## H–Si(100)(2×1) with one Si–H bond per dimer atom, band of the antisymmetric deformation of CH3 bonded to N (8 modes per cell) at the reacting site after the step Si-H* + HfCp(NMe2)3 → Si-Hf(C5H5)(NMe2)2* + HNMe2, 1.2 nm² cell
r2SCAN+rVV10 results
remark: the product may have lower forms
harmonic wavenumber (intensity-weighted mean): 1473 cm-1
harmonic wavenumber with D in place of H: 1057 cm-1